With PBE, we obtain for a sheet of TiSe2 (two layers, parallel, Se over Se) an E_vac − E_VBM of 5.94 eV.
With PBE+D3(BJ), we obtain for an atomically thin sheet of tin disulfide (two layers, parallel, S over a deeper S) an E_vac − E_VBM of 6.74 eV.
Calculations on a sheet of CdCl2 (two layers, turned 180°, Cl over Cl) with LDA yield an E_vac − E_VBM of 7.99 eV.
Calculations on a sheet of Si3H (two layers, parallel, H over Si) with rev-vdW-DF2 yield an E_vac − E_VBM of 4.82 eV.
Calculations on an atomically thin sheet of Ga2SeS (two layers, parallel, S over Se) with LDA (remark: doubtful) yield an E_vac − E_VBM of 5.65 eV.
Calculations on an atomically thin sheet of germanium carbide (two layers, turned 180°, C over Ge) with PBEsol yield an E_vac − E_VBM of 4.54 eV.
With LDA, we obtain for a sheet of ScGaS3 (remark: doubtful) an E_vac − E_VBM of 5.21 eV.
With rev-vdW-DF2, we obtain for an atomically thin sheet of HgGeSe2 (remark: doubtful) an E_vac − E_VBM of 5.63 eV.